{"formula": "hexagonal La2O3", "case": "Al_La, charge -1, spin 1/2, about Cs symmetry, nucleus: La with 7 O at 2.34 to 2.77 Å, 4.09 Å from the atom with the most spin, mean of 2 alike", "xc": "r2SCAN on HSE06 geometries", "remark": "hardly checked against measurements for such a metal; the cell is far too small for this state; the orbital term is left out, and may be large; the isotropic part lacks core polarization", "isotropic ¹³⁹La hyperfine coupling a [MHz]": 12.5, "axial ¹³⁹La hyperfine coupling b (A∥ = a + 2b) [MHz]": -0.26}